Calculated properties

Calculations on Pt4S4SeTe3 (No. 160) with rSCAN yield a hole effective mass (harmonic mean over directions) of 1.139 mₑ.

Calculations on SnHgS2 (R3m) with r2SCAN+rVV10 yield a hole effective mass (harmonic mean over directions) of 0.778 mₑ.